Simulation summary

Q: What does r2SCAN, of the electrons alone, at long wavelengths give for Co₃O₆Sc in C2/m?
A: The refr. index is 2.561 and the birefringence is 0.460.